Calculated properties

Task: estimate the r2SCAN meta-GGA result for the (110) Ti4FePd3 surface in P4/mmm, No. 123 (4.0-Å-thick slab) (remark: doubtful).
Answer: calculated band gap 0.0 eV

Task: estimate the HSE06 hybrid DFT result for Cs3RbCd4O2Se4 in P1, No. 1.
Answer: mean Rb–neighbor distance (2 nearest neighbors) 2.951 Å

Q: What does HSE06 hybrid DFT give for Zr substituting for Ti in orthorhombic LaTiO3 in Pnma (1 in 8) (remark: doubtful: the cells may be in different spin or electronic states, so their differences needn't come from the stated change)?
A: The density of states within about 0.4 eV of the Fermi energy is 0.323 states/eV per atom.

Q: What does AM05 give for substitutional B on the Si site (site 3 of 6) in GeSi3 in P3m1, No. 156 (substituted fraction x = 1/24) (remark: doubtful: it includes the strain energy of another functional's geometry)?
A: The substitutional energy is 0.7 eV.